Computed values

- α-Al2O3 (space group R-3c), C on Al's site, charge -1, C3 symmetry: RPBE at r2SCAN's lattice (remark: further local modes may be missing) average distance between the defect C atom and 3 neighboring O atoms 1.505 Å
- α-quartz silicon(IV) oxide, Hf_Si–C_Si pair, C1 geometry, q = 0: r2SCAN (remark: the structure may be metastable in r2SCAN) average distance between the defect C atom and 3 neighboring O atoms 1.381 Å, total magnetic moment (spin contribution) 0 μB